PbMn2Cl6 (P-31m, trigonal), +1% strain applied along the [0001] axis; r²SCAN; largest spin moment on one atom: 4.527 μB; energy relative to the unstrained cell: 0.175 meV/atom; uniaxial stress, positive in tension: 0.254 GPa
Mn2GeBr6 (P-31c, trigonal); rev-vdW-DF2; largest spin moment on one atom: 4.389 μB; energy relative to the P-31m order with 67% unlike pairs: -0.379 meV/atom
Cs4IrS4 (C2/m, monoclinic); revPBE0 (remark: not the ground state); largest spin moment on one atom: 1.496 μB
beta-cobalt pyrophosphate, moments aligned in the same direction; N12-SX; largest spin moment on one atom: 2.730 μB
Na2AlNiO4 (P2/m), at 4 GPa; MGGAC (remark: not the ground state); largest spin moment on one atom: 0.932 μB
BaCaRuInO6 (F-43m, cubic), in the BaCaRuAlO6 lattice; SCAN; largest spin moment on one atom: 1.980 μB
Ba2UCuO6 (I4/mmm, tetragonal); PBEsol+U; largest spin moment on one atom: 0.541 μB
beta-oxygen (R-3m, rhombohedral), biaxially strained by +2% in the (0001) plane; r²SCAN; largest spin moment on one atom: 0.653 μB
Co6SnTeSe (I4mm, tetragonal), ferromagnetic configuration; GGA-PBEsol (remark: doubtful); largest spin moment on one atom: 1.053 μB
BaMnSb2O8 (C2/m), spins parallel; GGA-PBEsol; largest spin moment on one atom: 2.666 μB
Sr2CrTaO6 (P4/mbm, tetragonal), ferromagnetic configuration; B1WC; largest spin moment on one atom: 2.742 μB
nickel oxide (I4/mmm, tetragonal), up-up-down spin configuration; MS-PBEl; largest spin moment on one atom: 1.618 μB [experiment: NiO (rock salt, Fm-3m): ordered moment 1.8 μB (for Ni, approximate)]